DFT results

Formula	System	Theory	Remark	Relative energy of the initial state (zero: separated neutral site and H2S gas molecule) [eV]	TS energy referenced to the separated reactants, neutral site and gas-phase H2S [eV]	Final-state energy relative to the isolated neutral site and gas-phase H2S [eV]
a regular Si-O bond near the interface of amorphous SiO2 on amorphous InGaZnO4	0.4 Å into the amorphous InGaZnO4 from interface 1, total charge 0, reaction: Si-O + H2S → Si-SH + H-O	RPBE	one path at one site in one model; not checked against measurements	2.20	5.35	3.60